{"compound": "amorphous indium gallium zinc oxide with an atomic ratio of In:Ga:Zn = 5:1:3", "system": "In atom (with a share of the trapped electrons; neighbours O at 2.17, 2.20, 2.25 and 2.36 Å; nearest metal Ga at 2.66 Å; 4.73 Å from the defect) at an O vacancy holding one H (charge -1; as H on metal; the missing O was bonded to 1 In, 1 Ga and 1 Zn; nearest metals Zn at 1.5 Å, In at 2.1 Å, Ga at 2.5 Å, Zn at 3.3 Å and Zn at 3.4 Å)", "method": "DFT (r2SCAN)", "remark": "a learned potential made the glass; it may ionize in a larger cell; metals trap two of the electrons, and in HSE06 such forms are almost never as stable as charge +1", "change in s-orbital occupation in the atomic sphere relative to the same atom in the defect-free structure": 0.15}
{"compound": "the gas-phase dissociative ionization e⁻ + Sb(NEtMe)2(OH) → Sb(NEtMe)2⁺ + OH + 2 e⁻", "method": "ωB97M-V//ωB97X-D3(BJ)", "remark": "not checked against measurements", "0 K thermochemical threshold energy [eV]": 9.61}
{"compound": "monolayer MoS2 with one in 16 top-layer S atoms missing", "system": "etch step COF2(g) → COF (near the surface, with no covalent bond to it) + F (on 3 Mo) (COF2 breaking its C-F bond), 1.40 nm² supercell", "method": "r2SCAN+rVV10", "remark": "its k-points omit Γ, so the gap may be too wide", "HOMO level of the slab before the etch step (E_vac = 0) [eV]": -6.07, "lowest unoccupied level of the slab relative to the vacuum level before reaction [eV]": -4.85}
{"compound": "gaseous Sn(nBu)Cl3", "system": "name: butyltrichlorotin", "method": "binary-encounter-Bethe (BEB) theory on G0W0 levels//ωB97X-D3(BJ)", "remark": "not checked against measurements", "ionization rate constant Kiz for Maxwellian electrons at Te = 2 eV [m³/s]": 4.1e-16, "ionization rate constant Kiz for Maxwellian electrons at Te = 3 eV [m³/s]": 4.2e-15, "ionization rate constant Kiz for Maxwellian electrons at Te = 5 eV [m³/s]": 3.1e-14, "ionization rate constant Kiz for Maxwellian electrons at Te = 10 eV [m³/s]": 1.7e-13}
{"compound": "AlN", "system": "defect pair of Zn on the Al site and Si on the Al site (Zn_Al–Si_Al), charge 0, atom: Si with 4 N at 1.73 to 1.79 Å, part of the defect", "method": "DFT (r2SCAN)", "ground-state partial charge on silicon from Bader analysis [e]": 3.05}
{"compound": "In-Zn-O in the amorphous phase (In:Zn at. ratio 1:1)", "system": "In atom (bonded to 5 O at 2.09 to 2.24 Å), no defects, quench #7", "method": "LAK on r2SCAN geometries", "remark": "such values missed their lab check, which had only other elements; a learned potential made the glass", "quadrupole coupling constant C_Q of ¹¹⁵In [MHz]": 226}
{"compound": "clean iridium (111) surface", "system": "ordered monolayer of the alkyne C12H5F17 (R-C≡CH → RCC* + ½ H2, R = 1H,1H,2H,2H-perfluorodecyl), 2-molecule cell, 3.14 molecules/nm²", "method": "rev-vdW-DF2", "remark": "this kind of calculation missed its lab check; such changes were mostly too negative", "coating-induced work function change [eV]": -0.47}
{"compound": "c-BN", "system": "K on the B site (K_B)", "method": "hybrid DFT (HSE06)", "nearest-neighbour K–N distance, charge state +2 [Å]": 2.02, "off-center distance of the K dopant, charge state +2 [Å]": 0.01, "nearest-neighbour K–N distance, charge state +1 [Å]": 1.96, "off-center distance of the K dopant, charge state +1 [Å]": 0.22, "nearest-neighbour K–N distance, charge state 0 [Å]": 1.91, "off-center distance of the K dopant, charge state 0 [Å]": 0.34}
{"compound": "the reaction C2* → 2 C* on Al-terminated Ni2Al3(10-11)", "method": "harmonic transition-state theory on r2SCAN+rVV10//rev-vdW-DF2", "remark": "the same calculation in rev-vdW-DF2 missed its lab check on barriers; the saddle has no imaginary mode on a rigid slab; a much lower path may exist", "log10 of the forward rate constant in s⁻¹ at 200 °C": -8.2, "log10 of the forward rate constant in s⁻¹ at 300 °C": -4.6, "log10 of the forward rate constant in s⁻¹ at 400 °C": -2.0, "lg(k_rev/s⁻¹) at 300 °C, site-normalised, unit coverages": -19.2}
{"compound": "monoclinic HfO2(-111) after fluorination to a coverage of 18.3 F/nm²", "system": "recoil ejection of HfF5 from the surface, collective outward surface-normal recoil of 11.4 eV on HfF5 with its co-shared ligands, 3 Hf-O and 7 F-Hf substrate bonds, Hf 1.78 Å below the highest atom, 1.31 nm² cell, 0 K, one trajectory, ejecta = kicked atoms and ligands that came along, less those that separated", "method": "r2SCAN molecular dynamics", "remark": "may be off, as the trajectory didn't conserve energy well", "E⊥ of the departing fragment at 312.92 fs [eV]": 0.39, "E⊥ of the departing fragment at 399.1 fs [eV]": 0.54, "E⊥ of the departing fragment at 477.1 fs [eV]": 0.51, "E⊥ of the departing fragment at 558.1 fs [eV]": 0.50}
{"compound": "a free-standing (-111) film of 6 cation layers cut from monoclinic (P21/c) ZrO2", "system": "with 2 H2O taken up on each face, doped with 2 N for O and 1 O vacancy per 44 Å² cell, dopants in the outermost cation layer", "method": "r2SCAN on r2SCAN+rVV10 geometries", "remark": "not checked against measurements", "N dopant formation energy with NH3 as the source and H2O as the sink [eV per N]": 1.149}
{"compound": "hydrogen-passivated Ge(100)-2×1 surface with one hydrogen atom on each dimer atom", "system": "etch step (*Ge)2(*GeH)GeBr + Br2(g) → (*Ge)2GeBr2 + *GeHBr (Br2 breaking the Ge-Ge dimer bond), 1.28 nm² supercell", "method": "r2SCAN+rVV10", "change in perpendicular dipole moment per cell from the starting surface to the end of the step (positive towards the vacuum, any evolved gas removed) [e Å]": -0.18}
{"compound": "reactant complex (RC) for Sc(N(CH3)2)3 + O → Sc(CH3NCH2)(N(CH3)2)2 + OH, a gas-phase abstraction", "system": "spin triplet", "method": "PW6B95-D3(BJ)//ωB97X-D3(BJ)", "remark": "not checked against measurements", "ΔH_298 with respect to the isolated reactants [kJ/mol]": -246.2}
{"compound": "cubic diamond (C)", "system": "defect pair of Sn on a lattice site and Mg on a lattice site (Sn_C–Mg_C), in the q = -2 charge state", "method": "DFT (r2SCAN)", "remark": "such values missed their lab check; one k-point can split like atoms by about 0.3 eV", "C 1s EB(defective) − EB(pristine) in the initial-state picture for an atom 1.6 Å from the defect centre [eV]": -6.38, "average change in carbon 1s binding energy from its perfect-crystal value for 2 atoms 1.8 Å from the defect center (initial-state approximation) [eV]": -3.29, "C 1s EB(defective) − EB(pristine) in the initial-state picture for an atom 2.5 Å from the defect centre [eV]": -2.14, "initial-state ΔEB(C 1s) w.r.t. perfect crystal (avg. of 2 atoms at r = 2.6 Å from defect center, lower-valued of 2 site types at this r) [eV]": -1.47, "average initial-state C 1s core-level shift (CLS, binding-energy scale) from pristine bulk for 2 atoms in the shell 2.6 Å from the defect center, higher in value of the shell's 2 environments [eV]": -0.86, "average change in carbon 1s binding energy from its perfect-crystal value for 2 atoms 2.7 Å from the defect center (initial-state approximation) [eV]": -3.41}
{"compound": "amorphous indium gallium zinc oxide with an atomic ratio of In:Ga:Zn = 1:4:1", "system": "O atom (bonded to 3 Ga and 1 Zn; 3.58 Å from the defect) at interstitial H (charge +1; as a hydroxyl; nearest metals Zn at 2.5 Å, Ga at 2.5 Å, Ga at 2.6 Å, Zn at 2.6 Å and Ga at 2.7 Å)", "method": "HSE06 on r2SCAN geometries", "remark": "such values missed their lab check; a learned potential made the glass", "¹⁷O QCC (C_Q) [MHz]": -2.69}
{"compound": "GaAs(110) surface terminated by one OH per top-layer Ga and one H per top-layer As", "system": "reaction O-H* + WF6 → O-WF5* + HF (first ligand exchange), surface cell area 1.35 nm²", "method": "rev-vdW-DF2//r2SCAN+rVV10", "remark": "not checked against measurements", "adsorption energy of the reactant before it reacts (negative values mean binding) [eV]": -0.86, "net reaction energy including product desorption, from separated reactants to separated products [eV]": -0.69, "reaction energy ΔE, separated reactants → adsorbed products (before desorption) [eV]": -1.38, "desorption energy of the gas-phase product [eV]": 0.69}